formula & symmetry & system & functional & remark & result \\
\hline
amorphous oxide with a metal composition of In:Ga:Zn = 4:2:3 & - & Ga atom (bonded to 4 O at 1.80 to 1.86 Å), undefected host, quenched structure no. 6 & HSE06 on r2SCAN geometries & such values missed their lab check; a learned potential made the glass & ⁷¹Ga C_Q 15.8 MHz \\
gaseous Mo(MeCp)(CO) & - & name: carbonyl(methylcyclopentadienyl)molybdenum & ωB97M-V//ωB97X-D3(BJ) & a ground state's spin is unsure & proportion of Mo 4d character in the extra electron's orbital in the optimised anion structure 52 %; proportion of C 2p character in the extra electron's orbital in the optimised anion structure 31 %; proportion of O 2p character in the extra electron's orbital in the optimised anion structure 6 %; weight of the relaxed anion's excess-electron orbital outside the span of the occupied free-atom shells 10 %; r.m.s. radius of the attached electron's orbital in the geometry-optimised anion 2.0 angstrom \\
tetragonal WSi₂ & I4/mmm, No. 139 & unsupported (110) film with a thickness of 0.45 nm, made, 2-layer slab at 300 K, current in the [11̄0] direction & PBEsol on rescaled r2SCAN geometries & not checked against measurements & conductance per unit width in the ballistic limit (Fermi energy shifted by -0.2 eV) 3.75 G₀/nm; conductance per unit width in the ballistic limit (Fermi energy shifted by -0.1 eV) 2.84 G₀/nm; conductance per unit width in the ballistic limit (Fermi energy shifted by +0.1 eV) 5.14 G₀/nm; conductance per unit width in the ballistic limit (Fermi energy shifted by +0.2 eV) 4.68 G₀/nm \\
low-density a-InGaZnO₄ model with ρ = 5.24 g·cm⁻³ & - & O atom (bonded to 1 In, 1 Ga and 1 Zn; to 1 Ga and 2 Zn without the defect; 2.64 Å from the defect) at an O vacancy holding one H (charge +1; as H on metal; the missing O was bonded to 2 In and 2 Zn; nearest metals Zn at 1.7 Å, In at 2.3 Å, Zn at 2.4 Å, In at 2.8 Å and Zn at 4.3 Å) & HSE06 on r2SCAN geometries & such values missed their lab check; a learned potential made the glass; includes a lasting rearrangement of the glass & oxygen-17 quadrupolar coupling C_Q 4.62 MHz \\
gas-phase ion-pair formation e⁻ + InMeI → InMe⁺ + I⁻ + e⁻ & - & - & r2SCAN-D4//ωB97X-D3(BJ) & not checked against measurements & thermochemical threshold at 0 K 6.14 eV \\
NiCp2 adsorbed on bare RuAl(110) & - & undissociated, 1.00 molecules/nm² & r2SCAN+rVV10 & partly dissociated, with a bond stretched by over 18% & surface preparation energy (distortion to the adsorption geometry) 0.77 eV; energy cost of distorting the adsorbate from its free geometry to its adsorbed geometry 6.06 eV; interaction energy between the deformed adsorbate and the deformed surface -9.99 eV; nonlocal vdW term of the adsorption energy -1.02 eV \\
HCl attack on GeH₂(GeH₃)–OH (molecular model of germanium) in water with cleavage of the Ge–O bond & - & associative reaction path, 1 M etchant as a preformed complex, 3 added explicit waters & B3LYP-D4/C-PCM & this method missed its lab check & Gibbs energy change at 25 °C on going from the structure at the foot of the ωB97M-V barrier to the one at its top 25.4 kJ/mol \\
gas-phase ion-pair formation e⁻ + SiH3(tBu) → SiH3⁻ + tBu⁺ + e⁻ & - & - & ωB97M-V//ωB97X-D3(BJ) & not checked against measurements & thermochemical threshold at 0 K 8.55 eV \\
OH on CoSi₂(111) with Si termination and an O precoverage of 10.8 per nm² & - & A = 1.12 nm² & rev-vdW-DF2 & this method missed its lab check on clean surfaces; the surface itself rearranges; the layer rearranges into a lower form than its reference; an adsorbed state may be short-lived; the layer has a lower arrangement that the search missed; may include a further rebuilding of the surface & formation energy with H₂O(g) and H₂(g) as reference states -1.81 eV; ΔΔE_ads vs. clean surface (positive = weaker binding) -1.11 eV \\
process MoO₂(NH)Cl₂(a) → MoO₂(HCl)NCl(a) on a β-Mo₂N(001) slab terminated by Mo/N & - & - & r2SCAN+rVV10//rev-vdW-DF2 & the same calculation in rev-vdW-DF2 missed its lab check; no saddle was found on the path; the top lies below the separated reactants or products & maximum energy along the proposed reaction path, relative to the adsorbed reactant 1.21 eV \\
CH3CHO adsorbed on Ir(111) & - & - & optB88-vdW//rev-vdW-DF2 & the same calculation in rev-vdW-DF2 missed its lab check & E_ads (negative if bound) -0.90 eV; E_f [CH₄(g)/H₂O(g)/H₂(g) reference] 1.59 eV \\
gas-phase reaction BF3(OH2) → BF3 + H2O & - & - & a collision-limit estimate on ωB97M-V//PBE0-D3(BJ) & not checked against measurements & log10 k_∞ (s⁻¹), upper bound, 200 °C 12.9 \\
*SiBr₂Cl → *SiBrCl + *Br on C54-TiSi₂(111) (Si-terminated) & - & - & optB88-vdW//rev-vdW-DF2 & not checked against measurements & energy change of the surface reaction, each species adsorbed on its own 0.00 eV \\
gas-phase dissociative ionization e⁻ + Co(MeCp)(CO) → Co(MeCp) + CO⁺ + 2 e⁻ & - & - & PBE0-D3(BJ)//ωB97X-D3(BJ) & not checked against measurements & thermochemical threshold at 0 K 16.16 eV \\
Pd/1H-WSe₂ free-standing monolayer with two adjacent top-face Se monovacancies (one Pd atom) & - & - & RPBE on r2SCAN+rVV10 geometries & not checked against measurements & top-to-bottom penetration barrier (E_b) from the as-landed adsorbed state 4.40 eV; penetration barrier from below, relative to the landing site 2.37 eV \\
gas-phase reaction Ag(dmap) + H2O → Ag(OH) + Hdmap & - & dmap: 1-dimethylamino-2-propoxo & transition-state theory on ωB97M(2)//PBE0-D3(BJ) & not checked against measurements; the saddle lies below the separated products; the reactants first form a complex; the barrier from the reactants' complex may be much higher & log10 of the pseudo-first-order rate coefficient (s⁻¹) at 200 °C under 100 Pa of the co-reactant 3.5; log10 of the pseudo-first-order rate coefficient (s⁻¹) at 300 °C under 100 Pa of the co-reactant 4.2; log10 of the pseudo-first-order rate coefficient (s⁻¹) at 400 °C under 100 Pa of the co-reactant 4.7 \\